DFT results

Hf₃NbN (space group #221) / PET-OMat-S (machine-learned potential) / bulk modulus 161 GPa
CoSnBi (space group R-3m) / rVV10 (remark: without LO-TO splitting) / maximum zone-center phonon frequency (no LO-TO splitting) 179 cm⁻¹